Q: What does DFT-LDA give for Ga$_3$Al$_2$BAs$_6$ (space group P3m1) (biaxially strained by +1.6% in the (0001) plane)?
A: The atomic volume is 21.4 Å³ per atom.

Task: estimate the DFT-LDA result for Rb2CaCl2I2 (space group I4/mmm) (+2% biaxial strain in the (001) plane).
Answer: atomic volume 35.6 Å³ per atom